Co4NiCu (R3), Rh substituting for Co (next to 6 Co, 3 Cu and 3 Ni), 1 in 16
functional: r²SCAN+rVV10
substitution energy E_sub: -0.02 eV

RuRhCoAl3 (P3m1), Si substituting for Al (next to 6 Al, 3 Co, 2 Rh and 3 Ru), 1 in 18
functional: PET-OMat-S (machine-learned potential)
substitution energy E_sub: -0.01 eV

3R beta-CuCNS (R3m, #160), W replacing Cu, 1 of 8 replaced
functional: GGA-PBEsol
substitution energy E_sub: 4.18 eV

tetragonal manganese mononitride, Zn replacing Mn, 1 of 16 replaced
functional: r²SCAN
substitution energy E_sub: 1.50 eV

trichromium dicarbide (Cmcm, #63), Mn replacing Cr (site 1 of 2), 1 of 18 replaced
functional: r²SCAN
substitution energy E_sub: 0.27 eV

yttrium disilicide (P6/mmm, #191), vanadium replacing Si, 1 of 24 replaced
functional: GGA-PBEsol
remark: doubtful
substitution energy E_sub: 0.36 eV

L12 TiPd3, Ta replacing Ti, 1 of 8 replaced
functional: r²SCAN+D3(BJ)
substitution energy E_sub: 1.22 eV

Bi1 Sb4 Sn5 (Fmmm, #69), Si replacing Sn (next to 1 Bi and 5 Sb), 1 of 15 replaced
functional: PET-MAD-S 1.6 (machine-learned potential)
remark: doubtful: it relaxed to a cell whose proportions differ from the given one's by over 8%
substitution energy E_sub: 0.29 eV

monazite-type lanthanum orthoarsenate (P2_1/c, #14), P replacing As, 1 of 4 replaced
functional: r²SCAN
substitution energy E_sub: -4.03 eV

Co5 Ru1 Ta2 (Cmmm, #65), Ag replacing Ru, 1 of 4 replaced
functional: r²SCAN
substitution energy E_sub: 1.51 eV

Au1 Nb1 (Cmme, #67), Mo replacing Nb, 1 of 16 replaced
functional: HSE
substitution energy E_sub: 0.51 eV

hexagonal magnesium diboride, Y replacing Mg, 1 of 8 replaced
functional: N12
substitution energy E_sub: -1.45 eV

C1 Cs1 F1 O3 Pb1 (P-6m2, #187), Si replacing C, 1 of 6 replaced
functional: SCAN+rVV10
remark: doubtful: it includes the strain energy of another functional's geometry
substitution energy E_sub: -1.68 eV

ZrTiSnS6, Br substituting for S (site 1 of 2) in a sheet, 1 in 24
functional: LDA
remark: doubtful: it includes the strain energy of another functional's geometry
substitution energy E_sub: -0.87 eV

wurtzite-kesterite CZSiS, Ge replacing Si, 1 of 4 replaced
functional: PET-OMat-S (machine-learned potential)
substitution energy E_sub: 0.82 eV

Ca2Mg3La (P4/mmm), Sr substituting for La, 1 in 4
functional: PET-OMat-S (machine-learned potential)
substitution energy E_sub: 0.17 eV

Ga1 In1 P2 (P-4m2, #115), Te replacing P (next to 4 In), 1 of 12 replaced
functional: HSE
remark: doubtful: it includes the strain energy of another functional's geometry
substitution energy E_sub: 1.37 eV

L10 AuCu (P4/mmm, #123), Ge replacing Au, 1 of 16 replaced
functional: LDA
remark: doubtful: it includes the strain energy of another functional's geometry
substitution energy E_sub: 0.00 eV

MoRu4Al3 (I4/mmm), Ir substituting for Ru, 1 in 16
functional: r²SCAN+rVV10
remark: doubtful: it includes the strain energy of another functional's geometry
substitution energy E_sub: -0.66 eV

rock salt zirconium(IV) carbide, Mn replacing Zr, 1 of 16 replaced
functional: HSE
remark: doubtful: it includes the strain energy of another functional's geometry
substitution energy E_sub: 4.31 eV

Ba2CuGe2O7 (P-421m), F substituting for O (next to 2 Ge), 1 in 28
functional: r²SCAN
substitution energy E_sub: 0.18 eV

Au2 C1 N1 V4 (P-3m1, #164), Si replacing C, 1 of 4 replaced
functional: r²SCAN
substitution energy E_sub: 4.11 eV

Ag3 P1 Se4 (Pmn2_1, #31), Ru replacing P, 1 of 4 replaced
functional: r²SCAN
substitution energy E_sub: 0.92 eV

LaNi6Si4 (P-6m2), Bi substituting for Si (9-fold site), 1 in 12
functional: r²SCAN+rVV10
substitution energy E_sub: 2.64 eV

Co1 In1 Ni2 Sb1 (P-6m2, #187), Cd replacing In, 1 of 6 replaced
functional: GGA-PBEsol
substitution energy E_sub: 0.73 eV

Ga1 In2 P3 (R3, #146), Pb replacing In (site 2 of 2), 1 of 16 replaced
functional: GGA-PBEsol
substitution energy E_sub: 1.54 eV

Al1 Au1 Lu1 (P31m, #157), Y replacing Lu, 1 of 9 replaced
functional: r²SCAN+rVV10+SOC
remark: doubtful: it includes the strain energy of another functional's geometry
substitution energy E_sub: -0.04 eV

Cs1 Rb1 Se1 Te1 (P3m1, #156), Sb replacing Te, 1 of 9 replaced
functional: r²SCAN+rVV10
substitution energy E_sub: 1.57 eV

CuInSiTe4 (I-4), Mn substituting for Cu, 1 in 5
functional: LDA
remark: doubtful: it includes the strain energy of another functional's geometry
substitution energy E_sub: 1.24 eV

4H-NbSe2 (P-6m2), N substituting for Se (site 3 of 4), 1 in 24
functional: SevenNet-0 (machine-learned potential)
remark: doubtful: it includes the strain energy of another functional's geometry
substitution energy E_sub: 0.48 eV

Au2Cu13 (P-1), Hg substituting for Au, 1 in 4
functional: r²SCAN+SOC
remark: doubtful: it includes the strain energy of another functional's geometry
substitution energy E_sub: 0.57 eV

Cd2 Mg3 O8 Zn3 (Pm, #6), Li replacing Zn (site 3 of 3), 1 of 6 replaced
functional: PET-MAD-S 1.6 (machine-learned potential)
substitution energy E_sub: 1.13 eV